Computed values

crystal; symmetry; system; functional; remark; surface formation energy with respect to the bulk and H2 molecules [J m-2]
4H-Ge; -; (0001) face, hydrogen-terminated film, 13.1 Å thick; PET-MAD-S 1.6+D3(BJ) (machine-learned potential); -; 0.450
zinc-blende SiGe; F-43m; (110) surface, 7.8 Å film, hydrogen-capped; r²SCAN+rVV10; doubtful: it includes the strain energy of another functional's geometry; 0.347